First-principles data

When ReO₃Cl [P2₁/c] is calculated with r2SCAN+rVV10, the mean net atomic charge of Re from Bader analysis is 2.79 e, the mean net atomic charge of O from Bader analysis is -0.80 e and the mean net atomic charge of Cl from Bader analysis is -0.38 e. When V2O5 [P1] is calculated with r2SCAN + SOC, the VB spin splitting is 0.00 meV and the SOC-induced conduction-band spin splitting is 0.00 meV. We ran r2SCAN on Y₅GeS₄ [I4/m] and found that its CIE L* is 55, its redness (a*) is -6, its b* value is -5 and its CIE 1976 a,b chroma is 8. We ran r2SCAN+rVV10 on GeAs [R-3m] and found that its mean net atomic charge of Ge from Bader analysis is 0.33 e and its mean net atomic charge of As from Bader analysis is -0.33 e.